formula; symmetry; functional; fractional change in magnetic moment per fractional change in volume; B [GPa]
tetragonal Sc4TaCo5; P4/mmm; DFT (r2SCAN); 1.72; 117
trigonal Ba3ScIr2O9; P-3m1; DFT (r2SCAN); 0.10; 172
CsEuZnSe3; Cmcm; r2SCAN+rVV10; 0.07; 24.0
cubic MgTiCo4; F-43m; DFT (r2SCAN); 1.16; 149